DFT results

Task: estimate the r2SCAN result for a-ITZO (In:Sn:Zn = 58:21:21) (remark: a learned potential made the glass).
Answer: total dielectric constant (electronic + ionic) 14.7

Q: What does r²SCAN+rVV10 give for amorphous indium-selenium (9 at.% In and 91 at.% Se) (remark: a learned potential made the glass)?
A: The mass density ρm is 4.488 g/cm^3, the Young's modulus E is 14.3 GPa, the bond length (mean) is 2.461 Å and the formation energy E_f is -0.0370 eV per atom.

Q: What does r²SCAN with HSE06's shift give for amorphous Y-doped ZrO2 (12 cation % Y) (remark: a learned potential made the glass)?
A: The theoretical Tauc gap is 5.01 eV and the refractive index at 633 nm is 2.188.

Task: estimate the r²SCAN with HSE06's shift result for amorphous indium-germanium-selenium (11 at.% In, 26 at.% Ge and 63 at.% Se) (remark: a learned potential made the glass).
Answer: refractive index at 1550 nm 2.657

Q: What does r²SCAN+rVV10 give for a-Zr19.5La9.4Hf4.2Si1.7O65.1 (remark: a learned potential made the glass)?
A: The mass density ρm is 5.965 g/cm^3, the Young's modulus E is 107 GPa, the mean coordination of the cations is 6.46, the bond length (mean) is 2.228 Å and the formation energy E_f is -3.68 eV per atom.

Task: estimate the r²SCAN with HSE06's shift result for amorphous silicon-tellurium-sulfur (11 at.% Si, 57 at.% Te and 32 at.% S) (remark: a learned potential made the glass).
Answer: refractive index at 1550 nm 3.864

Task: estimate the r²SCAN+rVV10 result for a-Si0.126C0.874:H (13 at.% H, 2.675 g/cm3) (remark: a learned potential made the glass).
Answer: Young's modulus E 325 GPa, average coordination number 3.55, bond length (mean) 1.616 Å, formation energy E_f 0.445 eV per atom and pressure (−Tr(σ)/3) 9.5 GPa

Q: What does r²SCAN with HSE06's shift give for amorphous Ti/La-doped HfO2 (12 cation % Ti and 5 cation % La) (remark: a learned potential made the glass)?
A: The theoretical Tauc gap is 4.45 eV and the refractive index at 633 nm is 2.110.